We ran HSE06+D3 on Cd₂Al₂Se₅ (P3̄m1, #164) and found that its density is 5.056 g/cm³, its mean distance to the nearest neighbour is 2.490 Å, its lattice constant a is 3.945 Å, its lattice constant c is 16.42 Å and its mean distance from the Cd site to its 6 nearest neighbours is 2.777 Å.

When CaLaPd₂Sb₂ (P3̄m1, #164) is calculated with DFT-PBEsol, the bulk modulus is 65 GPa.

We ran WC on Ta4GeSiN2 (P-6m2) and found that its density of states within about 0.2 eV of the Fermi level is 0.412 states/eV per atom.

When Zn₄O₃S (I4̄2m, #121) (external pressure of 12 GPa) is calculated with vdW-DF-cx, the volume is 12.5 Å³ per atom.

When tetragonal zircon BiVO₄ is calculated with DFT-HSE06, the calculated band gap is 3.87 eV.

When Zr₂Nb₂CoIrSi₄ (C222, #21) is calculated with DFT (LDA), the calculated band gap is 0.00 eV.

We ran HISS on Ca₂La₄Sn₂AsN (I4/mmm, #139) and found that its lowest optical phonon at the zone centre (negative if imaginary) is -38.06 cm⁻¹.

When CsRb₂Cl₃ (P3̄m1, #164) is calculated with PET-MAD-S 1.6 (machine-learned potential), the elastic constant C44 is 12.71 GPa, the Poisson's ratio (Hill average) is 0.275, the longitudinal speed of sound in a polycrystal is 2.990 km/s, the transverse speed of sound in a polycrystal is 1.665 km/s and the elastic Debye temperature is 163.8 K.

When Mo₃S₃Se₂Te (P3m1, #156) is calculated with PET-OMAD-S+D3(BJ) (machine-learned potential), the shear modulus (Hill average) is 45.57 GPa, the Young's modulus (Hill average) is 113.8 GPa, the elastic constant C11 is 206.3 GPa, the elastic constant C12 is 60.95 GPa, the elastic constant C13 is 31.68 GPa and the elastic constant C33 is 88.08 GPa.

When Ti₃NbRu₄ (Pmmm, #47) is calculated with r2SCAN+SOC, the density of states within about 0.2 eV of the Fermi level is 0.390 states/eV per atom.

We ran DFT-PBEsol on KCe₂FeO₆ (R3̄, #148) (remark: doubtful: the gap is so narrow that the bands may be inverted) and found that its electron effective mass is 3.21 electron masses.

When Hg₆S₃SeTe₂ (P3m1, #156) is calculated with DFT-r2SCAN, the formation energy is -0.19 eV per atom.

We ran r2SCAN+rVV10 on NiWO₄ (P2/c, #13) (ε_biax = -2% in the (001) plane) (remark: not the ground state) and found that its magnetic moment is 0.33 μB per atom.

When B₄P₃N (Imm2, #44) (ε_biax = +3% in the (010) plane) is calculated with DFT-HSE06, the calculated band gap is 0.90 eV.

When Ir₂PtNi (I4̄m2, #119) (ε_biax = -0.75% in the (001) plane) is calculated with DFT-r2SCAN, the density of states within about 0.2 eV of the Fermi level is 1.108 states/eV per atom, the mean Fermi velocity is 3.575 10⁵ m/s, the energy relative to the unstrained cell is 2.326 meV/atom and the mean in-plane stress, positive in tension is -3.886 GPa.

When In₃N₂P (P3m1, #156) (uniaxial [112̄0] strain of +3%, laterally clamped) is calculated with r2SCAN+D4, the density of states within about 0.4 eV of the Fermi level is 0.064 states/eV per atom, the energy relative to the unstrained cell is 7.860 meV/atom and the uniaxial stress, positive in tension is 4.504 GPa.

When CrTiAs₂ (P3̄m1, #164) (cell parameters taken from CrHfAs₂) is calculated with DFT (LDA), the density of states within about 0.4 eV of the Fermi level is 0.730 states/eV per atom and the largest spin moment on one atom is 2.621 μB.

We ran HISS on La2TeS (R3m) (on the lattice of Y2TeS) and found that its calculated band gap is 0.00 eV.

We ran optB86b-vdW on MoAl₂ (Cmmm, #65) (remark: doubtful: it includes the strain energy of another functional's geometry) and found that its formation energy is -0.16 eV per atom.

We ran GFN1-xTB (tight binding) on AlB4N5 (Imm2) and found that its shear modulus (Hill average) is 221.9 GPa, its Young's modulus (Hill average) is 533.5 GPa, its Poisson's ratio (Hill average) is 0.202, its Vickers hardness (empirical estimate) is 33.51 GPa and its longitudinal speed of sound in a polycrystal is 13.26 km/s.

When Ca6SnPbNF (F-43m) is calculated with DFT-r2SCAN, the volume is 23.6 Å³ per atom.

We ran DFT (LDA) on chalcopyrite CdSnP₂ (applied [110]–[001] shear of +4.5%) and found that its energy relative to the unstrained cell is 6.720 meV/atom and its shear stress is 1.930 GPa.

When K₃Sc₃Se₂STe₃ (Cm, #8) (uniaxially strained by +0.8% along [100]) is calculated with r2SCAN+SOC, the volume is 28.7 Å³ per atom.

When Ni₅PtCu₄Ga₂ (C2/m, #12) is calculated with DFT-PBEsol, the bulk modulus is 197 GPa.